Calculated properties

r2SCAN with semicore states predicts that an In atom (bonded to 6 O at 2.05 to 2.32 Å) in low-density a-InGaZnO4 (ρ = 5.53 g/cm³) (defect-free, quenched sample 3) (remark: such values missed their lab check, which had only other elements; a learned potential made the glass) has a quadrupole coupling C_Q of ¹¹⁵In of 245 MHz.